First-principles data

Ca4Zn3In (space group I4/mmm) by HSE06 hybrid DFT → electronic density of states near the Fermi level (within about 0.2 eV) 0.488 states/eV per atom
Sc4InBiN2 (11-20) (space group P-6m2), 6.6 Å slab by r2SCAN meta-GGA → electronic density of states near the Fermi level (within about 0.2 eV) 0.716 states/eV per atom
Ni3In (space group P63/mmc) by r2SCAN meta-GGA → electronic density of states near the Fermi level (within about 0.2 eV) 0.845 states/eV per atom, spin polarization P close to the Fermi level -62.35 %, maximum local spin moment 0.300 Bohr magnetons
SrAuP (space group P-6m2) by DFT (PBEsol) → electronic density of states near the Fermi level (within about 0.2 eV) 0.286 states/eV per atom, ⟨vF⟩ 4.100 10⁵ m/s, Hill-averaged shear modulus GH 37.92 GPa, E_VRH 97.03 GPa, elastic constant C11 153.5 GPa, elastic constant C12 71.95 GPa
Fe3Co (100) (space group P4/nmm), 5.6 Å slab by r2SCAN meta-GGA → electronic density of states near the Fermi level (within about 0.2 eV) 0.649 states/eV per atom, spin polarization P close to the Fermi level -55.64 %, maximum local spin moment 3.212 Bohr magnetons
EuTl3 (space group Pm-3m) by DFT (PBEsol) → electronic density of states near the Fermi level (within about 0.2 eV) 0.860 states/eV per atom, ⟨vF⟩ 5.174 10⁵ m/s, spin polarization P close to the Fermi level 34.93 %, maximum local spin moment 6.558 Bohr magnetons
La3Te2S (space group P-3m1), (11-20) surface, 8.6 Å film by TASK → electronic density of states near the Fermi level (within about 0.2 eV) 0.511 states/eV per atom
PdPt2NiGe2 (11-20) (space group P3m1), 8.0 Å slab by BEEF-vdW → electronic density of states near the Fermi level (within about 0.2 eV) 0.584 states/eV per atom
ScOsGe (space group P-62m) by HSE06 hybrid DFT → electronic density of states near the Fermi level (within about 0.2 eV) 0.131 states/eV per atom
LuZnSn2 (100) (space group P4/nmm), 6.4 Å slab by r²SCAN+SOC → electronic density of states near the Fermi level (within about 0.2 eV) 0.612 states/eV per atom
TiCu3 (space group Pmmn), (100) surface, 6.4 Å film by r2SCAN meta-GGA → electronic density of states near the Fermi level (within about 0.2 eV) 0.970 states/eV per atom
Ti2GaGe3, (010) film, thickness ≈ 11 Å, indices referred to the ordered cell, Zr substituted for the outermost Ti by HSE06 hybrid DFT → electronic density of states near the Fermi level (within about 0.2 eV) 0.435 states/eV per atom